Computed values

Experimentally, unstrained Y2O3 (Ia-3) has a band gap of 5.5 eV. PBE0@PBE predicts that A-type Y₂O₃ (+3% equibiaxial strain in (112̄0), other strain components zero) has a calculated band-gap energy of 6.57 eV.

PBEsol predicts that orthorhombic NiPtPdFe [No. 47] (fixed FeCoPtNi cell) has a calculated band-gap energy of 0.00 eV.

PBE gives hexagonal Mo₃WSe₈ [No. 187] (+1.5% equibiaxial strain in (0001), other strain components zero) a calculated band-gap energy of 0.84 eV.

r2SCAN gives hexagonal AgK₅Se₃ [No. 189] (+1.5% equibiaxial strain in (0001), other strain components zero) a calculated band-gap energy of 1.41 eV.